Computed values

According to MEAM (force field), NiCoMn2 (P2/m, No. 10) (biaxially strained by -2.4% in the (001) plane) has a volume of 11.3 Å³/atom.
According to MACE-MPA-0 (machine-learned potential), CuCoCr6 (P-6m2, No. 187) has an energy of formation of 0.28 eV/atom.
At the SevenNet-0 (machine-learned potential) level, NiPtFe2 (I4/mmm, No. 139) shows a lowest optical phonon at the zone centre (negative if imaginary) of 118.6 cm⁻¹.
According to PBE, Sr2NF (R-3m, No. 166) has a mean electron mass of 0.33 m_e.
At the PBE level, CoNi3Si4 (Pm) (+3% biaxial strain in the (010) plane) shows a calculated band gap of 0.00 eV.
At the rSCAN level, Fe4N (Pm-3m) (+1% uniaxial strain along [001]) (remark: doubtful) shows an energy relative to the unstrained cell of 0.860 meV/atom and a uniaxial stress, positive in tension of 2.261 GPa.
According to LDA, HfC (P6_3mc, No. 186) has a volume of 13.9 Å³/atom.
At the MACE-MPA-0 (machine-learned potential) level, Mo5TaN6 (C2/m, No. 12) (biaxially strained by +2% in the (001) plane) shows a volume of 10.4 Å³/atom.
According to r²SCAN, Bi2K (Fd-3m, No. 227) (remark: doubtful) has a density of states within about 0.2 eV of the Fermi level of 0.610 states/eV per atom.
At the PET-MAD-S 1.6 (machine-learned potential) level, HfMoSiN (R3m, No. 160) shows a shear modulus (Hill average) of 76.02 GPa, a Young's modulus (Hill average) of 201.2 GPa, an elastic constant C11 of 248.9 GPa, an elastic constant C12 of 110.2 GPa, an elastic constant C13 of 184.6 GPa and an elastic constant C33 of 338.9 GPa.
According to PBE+D3(BJ), HgPbSeTe (P3m1, No. 156) has an energy of formation of -0.20 eV/atom.
According to r2SCAN+rVV10, GaAlAsP (Pmm2, No. 25) (remark: doubtful) has a mean electron mass of 0.37 m_e.